Q: What does HSE06 ΔSCF give for a Zn atom (bonded to 1 N at 1.93 Å and 3 O at 1.95 to 2.17 Å; bonded to the added N; 2.9 Å into the amorphous InGaZn4O7 from the interface) at an O vacancy with added N (charge 0; spin moment 1 μB; 2.2 Å into the amorphous InGaZn4O7 from the interface) in a stack of all-amorphous Al2O3-on-InGaZn4O7 stack (remark: atoms' shifts narrowly missed their lab check; one small model of the interface; the mean of any spin-split line)?
A: The core-level Zn 2p binding-energy shift (relative to the mean line inside the amorphous InGaZn4O7 without the defect) is 0.16 eV.

Q: What does PBE0-D3(BJ)//ωB97X-D3(BJ) give for the reactant complex (RC) for the ligand-exchange reaction Pt(CH2CHCH2)2 + BH3 → PtH(CH2CHCH2) + BH2CH2CHCH2 in the gas phase (in the singlet electronic state) (remark: not checked against measurements)?
A: The enthalpy at 298 K relative to the separated reactants is -51.5 kJ/mol.

Q: What does r²SCAN+rVV10//rev-vdW-DF2 give for the reaction SiH3CH3* → CH3* + SiH3* on Si-terminated tetragonal WSi2(112) precovered with 18.5 W per nm² (1.24 nm² cell) (remark: not checked against measurements; an adsorbed state may be short-lived; it may split as it lands; the layer is metastable)?
A: The reaction energy (each species adsorbed separately) is -1.11 eV.

Q: What does DD-PBE0 on HSE06 geometries give for the Ti(Hf)–Sn(Hf) pair in monoclinic HfO2 (charge -1, spin 1/2, about C1 symmetry, nucleus: O with 1 Hf at 2.01 Å, 1 Ti at 2.04 Å and 1 Sn at 2.08 Å, 2.04 Å from the atom with the most spin)?
A: The isotropic ¹⁷O hyperfine coupling a is 4.57 MHz, the axial ¹⁷O hyperfine coupling b (A∥ = a + 2b) is -1.58 MHz, the quadrupole coupling eQVzz/h of ¹⁷O is 1.90 MHz and the net spin on the atom (in its Voronoi cell) is 0.013 electrons.

Task: estimate the rev-vdW-DF2//r²SCAN+rVV10 result for the reaction N-TaCl4* + H → N-TaCl3* + HCl (ligand's removal by a hydrogen atom; following N-H* + TaCl5 → N-TaCl4* + HCl; the grafted Ta is bonded to one N of the surface) on θ-phase TaN(0001) with one monolayer of NH occupying the lattice sites of the next N layer (cell cross-section 0.89 nm² parallel to the surface) (remark: not checked against measurements; a structure isn't fully relaxed; its electronic state is in doubt).
Answer: overall barrier (largest rise from any state to a later one, desorption included) 0.53 eV

Task: estimate the HSE06 result for oxygen vacancy near the interface of (1-100)-oriented GaN with SiO2 (at a depth of 0.7 Å in amorphous SiO2 from interface 1, with 1 Ga and 1 Si nearest neighbors) (remark: one site in one model; this method missed its lab check).
Answer: transition level above valence band of amorphous SiO2 (+1/0) 2.12 eV and transition level below conduction band of amorphous SiO2 (+1/0) 5.35 eV

Q: What does rev-vdW-DF2 give for an ordered monolayer of the carboxylic acid C5H10O2 (R-COOH → RCOO* + ½ H2, R = butyl) on clean β-Mo2N (001) surface (coverage 5.54 molecules nm⁻², 1 per surface cell) (remark: this kind of calculation missed its lab check; r2SCAN+rVV10's magnetism here may be an artefact; such changes were mostly too negative)?
A: The change in work function on coating is -1.04 eV.

Q: What does HSE06 on r²SCAN+rVV10 geometries give for AlN:Hf with compensating cation vacancies, layered hexagonal with the layers fixed flat, cation-site fractions 6.25% Hf and 2.08% vacant (pinned to the wurtzite polymorph's (0001) surface mesh, biaxial in-plane strain of -2%, cation disorder from a single Al44Hf3N48 SQS) (remark: not checked against measurements)?
A: The energy relative to the wurtzite film is 495.6 meV per formula unit.

Task: estimate the optB88-vdW//rev-vdW-DF2 result for the reaction SiH3CH3* → SiH2CH3* + H* on Si-terminated PtSi(011) (axes b < a < c) precovered with 4.4 PF3 per nm² (1.58 nm² of surface per periodic cell) (remark: the same calculation in rev-vdW-DF2 missed its lab check on clean surfaces' barriers; the layer rearranges into a lower form than its reference; the layer has a lower arrangement that the search missed; counts from the reactant's rearranged layer; the search may have missed a lower arrangement of the layer).
Answer: activation barrier from the adsorbed reactant 0.70 eV

Q: What does optB86b-vdW on r²SCAN geometries give for Hf migration by the vacancy mechanism in TiB2 (space group P6/mmm) (on Ti's site, paired with a vacancy of Ti) (remark: not checked against measurements; may not be converged with the cell's size)?
A: The solute-vacancy binding energy (positive if they attract) is 0.04 eV.

Task: estimate the r²SCAN ΔSCF on r²SCAN+rVV10 geometries result for an N atom (bonded to 2 C and Zr; one of 2 alike) of intact adsorbed ZrCp(NMe2)3 on Ru(0001), with a quarter layer of O in hcp hollows (2×2) (coverage 0.99 per nm²) (remark: not checked against measurements).
Answer: initial-state part of the N 1s shift (relative to N bonded to 2 C and Zr in gaseous ZrCp(NMe2)3, a mean over 3 such atoms, after adding the adsorbate-free surface's work function) 1.53 eV

Task: estimate the ωB97M-V//r²SCAN+rVV10 result for the CO2 + bare rutile SnO2(110) system (molecular adsorption, coverage 0.78 nm⁻²) (remark: depends on the slab's thickness).
Answer: adsorption energy (negative if bound) -0.83 eV

Q: What does DD-r²SCAN give for a Pd(Al) center in 2H-AlN (spin magnetic moments of 3 and 2 μB in charge states 0 and -1, respectively) (remark: such values missed their lab check)?
A: The relaxation energy (charge 0, from the geometry of charge -1) is 0.58 eV, the Huang Rhys factor (charge 0, from the geometry of charge -1) is 8.0, the effective phonon energy (charge 0, along the 0/-1 configuration coordinate) is 61 meV, the relaxation energy (charge -1, from the geometry of charge 0) is 0.61 eV, the Huang Rhys factor (charge -1, from the geometry of charge 0) is 8.4 and the effective phonon energy (charge -1, along the 0/-1 configuration coordinate) is 61 meV.

Task: estimate the PBE0-D3(BJ)/SMD//B3LYP-D4 with 12 explicit outer waters result for the ligand-exchange equilibrium [Ru(C2H8N2)(H2O)4]²⁺ + C2H8N2 ⇌ [Ru(C2H8N2)2(H2O)2]²⁺ + 2 H2O in water (ligand, in any protonation state: ethylenediamine) (remark: the same calculation in ωB97M-V/SMD missed its lab check; the method's mean absolute error on like measurements is 3.3 log units; a structure keeps a stray imaginary mode).
Answer: log10 of the binding constant at 25 °C 18.7

Task: estimate the rev-vdW-DF2//r²SCAN+rVV10 result for the reaction Sc* + CO(g) → Sc(CO)* at a top Sc atom (originally bonded to 6 F) on ScF3 (100) facet at its site of sixfold coordination (simulation cell with a 1.62 nm² cross-section parallel to the surface) (remark: not checked against measurements; a state may be metastable).
Answer: reaction energy of the ligand's uptake -0.24 eV

Q: What does r²SCAN on HSE06 geometries give for the Sr(Hf)–F(O) pair in ordered Hf0.5Zr0.5O2 (space group Pc) (polar orthorhombic phase, Hf and Zr in alternate (001) planes, charge 0, spin 1/2, on the O site with 2 Hf and 1 Zr at a mean 2.11 Å, about C1 symmetry, nucleus: Hf with 7 O at 2.01 to 2.25 Å, 2.19 Å from the atom with the most spin) (remark: this charge is never the stable one; the defect's images may have set the spin's place; the isotropic part lacks core polarization)?
A: The isotropic ¹⁷⁷Hf hyperfine coupling a is -22.7 MHz and the axial ¹⁷⁷Hf hyperfine coupling b (A∥ = a + 2b) is -0.67 MHz.

Task: estimate the r²SCAN-D4//ωB97X-D3(BJ) result for the gas-phase dissociative electron attachment e⁻ + TiEt4 → TiEt3⁻ (rearranged) + C2H5 (remark: not checked against measurements; a ground state's spin is unsure).
Answer: thermochemical threshold energy at 0 K 2.21 eV

Task: estimate the LAK on r²SCAN geometries result for an O vacancy with one H 4.0 Å away (charge 0; as H on metal; the missing O was bonded to 3 In and 1 Ga; the metals nearest to the vacant site are In at 1.8 Å, In at 1.9 Å, In at 2.5 Å, In at 3.3 Å and In at 3.4 Å) in a-In–Ga–Zn–O with cation ratio In:Ga:Zn = 4:1:1 (remark: not checked against measurements; a learned potential made the glass; it may ionize in a larger cell; this form is never the stable one in HSE06).
Answer: standard deviation of the whole ESR pattern from In, Ga and H hyperfine splittings 238.9 mT, standard deviation of the whole ESR pattern from In, Ga and H hyperfine splittings (without the nucleus that adds most) 156.1 mT and participation ratio of the spin (as a share of a cell of about 170 atoms) 0.055

Q: What does PBEsol on r²SCAN geometries give for Ga diffusing by the vacancy mechanism in Al3Ru2 (space group I4/mmm) (substituting for Al, as a complex with a vacant Al site) (remark: the same calculation in r2SCAN missed its lab check; an upper bound)?
A: The activation energy of diffusion at a fixed vacancy concentration is 0.80 eV.

Task: estimate the HISS result for the S(Ge)–C(Ge) pair in Ge-I (spin magnetic moments of 1 and 0 μB in charge states +1 and 0, respectively) (remark: such values missed their lab check).
Answer: emission width at 0 K (electron capture at charge +1) 0.14 eV and emission width at 0 K (hole capture at charge 0) 0.14 eV

Task: estimate the r²SCAN+rVV10 on rescaled r²SCAN geometries result for He trapped at a vacancy of Al in AlCo (space group Pm-3m) (remark: not checked against measurements; run without spin, though r2SCAN would give the crystal moments).
Answer: log10 of the vacancies per host atom needed to trap half of the He (100 °C) -52.1, log10 of the vacancies per host atom needed to trap half of the He (400 °C) -28.8 and log10 of the vacancies per host atom needed to trap half of the He (800 °C) -18.0

Q: What does r2SCAN give for a Zn atom (bonded to 4 O; to 5 O without the defect; 2.90 Å from the defect) at interstitial H (charge -1; as H on metal; nearest metals Zn at 1.6 Å, Ga at 1.8 Å, Zn at 2.9 Å, Ga at 3.0 Å and Ga at 3.3 Å) in amorphous In-Ga-Zn oxide (In:Ga:Zn = 1:1:2) (remark: such values missed their lab check; a learned potential made the glass; usually not the lowest form at this charge; includes a lasting rearrangement of the glass)?
A: The quadrupole coupling C_Q of ⁶⁷Zn is -23.3 MHz and the field-gradient asymmetry η is 0.61.

Q: What does G0W0@ωB97X-D3(BJ)//ωB97X-D3(BJ) give for gaseous Ga(allyl)Me2 (name: (allyl)dimethylgallium) (remark: not checked against measurements)?
A: The binding energy of occupied level 14 (counted from the highest, with levels of like energy grouped) is 25.3 eV.

Q: What does HSE06//r²SCAN+rVV10 give for the reaction OH(surface) + 1/2 F2(g) → F(surface) + 1/2 O2(g) + 1/2 H2(g) on hydroxylated m-ZrO2 (001) surface, bridging OH density 7.5 nm⁻², following replacement of 3.7 OH nm⁻² by F (simulation cell with a 1.07 nm² cross-section parallel to the surface) (remark: not checked against measurements)?
A: The mean reaction energy (from zero up to this coverage) is -0.78 eV.

Q: What does HSE06-D3(BJ)//r²SCAN+rVV10 give for the reaction O-H* + TiCp(NMe2)3 → O-Ti(C5H5)(NMe2)2* + HNMe2 (first ligand exchange) on hydroxylated α-Al2O3(0001), with 15.3 bridging OH per nm² (1.37 nm² cell)?
A: The calculated gap of the thin slab with its surface states (before the step) is 5.60 eV, the highest occupied level of the slab (before the step, relative to vacuum) is -6.36 eV, the lowest unoccupied level of the slab (before the step, relative to vacuum) is -0.76 eV and the calculated gap of the thin slab with its surface states (at the transition state) is 3.80 eV.

Q: What does r²SCAN-D4 on a saddle from the learned potential OrbMol-v2 give for the gas-phase ligand exchange Nb((CH3)3CN)(N(CH3)2)3 + SiH(CH3)3 → NbH((CH3)3CN)(N(CH3)2)2 + Si(CH3)3(N(CH3)2) (remark: not checked against measurements; DFT didn't confirm this saddle)?
A: The transition-state electronic energy relative to the separated reactants (singlet path) is 36.9 kJ/mol.

Q: What does B3LYP-D4/C-PCM give for the third transition state in the aqueous cleavage of the Zr-O bond of Zr(OSiH3)2(OH)-OSiH3 (a cluster model of a silicate of Zr) by H2O2 (keeping its O-O bond) (3 further explicit waters, etchant at 1 mol/L, a path on which the metal first binds the new group; at this point: 2 H transfers)?
A: The Zr-O distance (bond to the leaving group) is 2.211 Å and the magnitude of the imaginary frequency is 639 cm-1.

Task: estimate the r²SCAN with HSE06 band edges result for Au on Ca's site in CaF2 (space group Fm-3m) (remark: spin-orbit coupling matters here, and is left out; less sure for a partly filled d or f shell; the carriers may be the host's own; a charge may not be stable; the host's gap may be too narrow; this method missed its lab check).
Answer: transition level above valence band (+2/+1) 1.11 eV and transition level below conduction band (+2/+1) 8.33 eV

Task: estimate the r²SCAN on r²SCAN+rVV10 geometries result for 2H-MoTe2:Os (P63/mmc, [Os] = 5.4×10²⁰ cm⁻³, 4.17% of Mo sites) (bulk van der Waals crystal, ordered neutral dopants, lattice fixed at undoped-host r2SCAN+rVV10 values, mm2 (C2v) site, without spin-orbit coupling) (remark: not checked against measurements).
Answer: calculated mean energy of the impurity band in the gap (above the valence band edge) 0.37 eV, calculated bottom of the impurity band in the gap (above the valence band edge) 0.26 eV, calculated top of the impurity band in the gap (above the valence band edge) 0.44 eV, filling of the impurity band in the gap 100 %, share on Os of the impurity band in the gap 16 % and share on Os's neighbors of the impurity band in the gap 8 %

Q: What does rev-vdW-DF2 give for Ir(hfac)(CO)2* → Ir(CF3C(O)CC(CF3)O)(CO)2* + H* on Ir(211) with 2.2 Si atoms nm⁻² preadsorbed (1.82 nm² cell, hfac: hexafluoroacetylacetonate) (remark: this method missed its lab check on clean surfaces' barriers; it binds differently on the clean surface)?
A: The energy of the transition state less that on the clean surface, both relative to the gas is -0.07 eV.

Q: What does r²SCAN+rVV10 give for a single Pd adatom on Nb(110) (remark: this method missed its lab check on barriers)?
A: The hopping diffusion barrier in the easiest direction is 0.443 eV.

Task: estimate the r2SCAN result for diffusion of interstitial Sn in Ta2C (space group P-3m1).
Answer: Bader charge of Sn (in the lowest state) -0.86 e, magnetic moment of Sn (in the lowest state) 0 μB, relaxation volume (in the lowest state) 24.3 Å³ and shortest Sn-Ta distance (in the lowest state) 2.45 Å